MeCp adsorbed on Al/Sc-terminated Al3Sc(111)
functional: rev-vdW-DF2
shortest interfacial C–Sc bond, adsorbate C to surface Sc: 2.53 Å
longest carbon-carbon bond length in the adsorbate: 1.50 Å

CH3C(O)CHC(CH2)O adsorbed on the ScSi (010) face terminated by scandium and silicon (c axis shortest, b axis longest)
functional: rev-vdW-DF2
remark: the program warned about an electronic state
shortest interfacial C–Sc bond, adsorbate C to surface Sc: 2.45 Å
shortest interfacial O–Sc bond, adsorbate O to surface Sc: 2.01 Å
longest carbon-carbon bond length in the adsorbate: 1.51 Å
maximum C-O bond length within the adsorbate: 1.32 Å